DFT results

β-Si3N4, C on the Si site, charge 0, Cs symmetry, local vibrational mode: the 3rd highest of 3, in a phonon gap / RPBE at r²SCAN's lattice (remark: its lab check passed, but had no case like this; may lie within the host's longitudinal optical band) / harmonic wavenumber ν̃: 779 cm⁻¹
α-quartz SiO2(10-10) with 7.6 vicinal silanols per nm², band of the O-H stretch of weakly hydrogen-bonded OH bonded to Si (5 modes per cell), 1.3 nm² cell / rev-vdW-DF2 (remark: such values missed their lab check in r2SCAN+rVV10) / ω_harm (intensity-weighted mean): 3469 cm⁻¹
a-Ta2O5 terminated by OH at an areal density of 4.7 nm⁻², band of the Ta-O stretch of OH bonded to Ta (mixed with the bend of OH bonded to Ta; the lower in wavenumber of 2 such; one mode per cell), 1.3 nm² cell / r²SCAN+rVV10 (remark: such values missed their lab check in r2SCAN+rVV10; one small patch, and a learned potential made the glass; less sure, as it couples to atoms that were held) / band position (harmonic approximation): 576 cm⁻¹ / harmonic frequency ω of the deuterated analog (D for H): 571 cm⁻¹
Si(100)-(2×1) surface made up of H–Si–Si–OH dimers with all OH groups on one side of the row, band of the O-H stretch of OH bonded to Si (one mode per cell) at the reacting site after the step O-H* + MoO2Cl2 → O-MoO2Cl* + HCl, 1.2 nm² cell / rev-vdW-DF2 (remark: the product may have lower forms) / band position (harmonic approximation): 3655 cm⁻¹
clean (-111) surface of HfO2 in the monoclinic phase, band of the rock of CH3 bonded to Si (the highest in wavenumber of 3 such; 3 modes per cell) at the reacting site after the step SiMe3(NMe2) → SiMe3* + NMe2*, 1.3 nm² cell / DFT (PBEsol) (remark: such values missed their lab check in r2SCAN+rVV10; the product may have lower forms) / ω_harm (intensity-weighted mean): 819 cm⁻¹
α-Al2O3, C–Ca complex (C_O–Ca_Al), charge +1, C1 symmetry, local vibrational mode: the highest of 2 / RPBE at r²SCAN's lattice (remark: its lab check passed, but had no case like this) / harmonic frequency calculated in the 80-atom host supercell with one k-point: 963 cm⁻¹
4H-SiC in P63mc, B on Si's site next to interstitial C, 4H polytype, charge 0, Cs symmetry, local vibrational mode: the 5th highest of 5, mostly of atoms other than the defect's C and B, in a phonon gap / DFT (r2SCAN) (remark: its lab check passed, but had no case like this) / harmonic wavenumber ν̃: 687 cm⁻¹ / harmonic wavenumber for ¹²C → ¹³C substitution at a site 1.52 Å from the C atom of the defect: 668 cm⁻¹